Simulation summary

[TASK] vacant oxygen site near the boundary between amorphous Al2O3 and the (-201) face of β-phase Ga2O3, 3.1 Å into the β-Ga2O3 from interface 2, at a site bonded to 3 Ga (remark: one site in one model; the same calculation in HSE06 missed its lab check): thermodynamic transition level ε(+2/0) relative to the β-Ga2O3 VBM = 2.58 eV